Formula & Symmetry & Functional & Magnetic moment [μ_B/atom] \\
\hline
C4H12CuN2O4 & P21/c & HSE06+D3 & 0.04 \\
Au5 Co1 Fe1 Pt1 & Pmm2 & DFT (PBEsol) & 0.64 \\